lithium zinc antimonide (F-43m, no. 216) by r2SCAN+rVV10, harmonic → r2SCAN+vdW rms vibrational amplitude of Sb per Cartesian direction at 298 K 0.1006 angstrom
YPdSb (F-43m, no. 216) by r2SCAN+rVV10, harmonic → r2SCAN+vdW rms vibrational amplitude of Sb per Cartesian direction at 298 K 0.0735 angstrom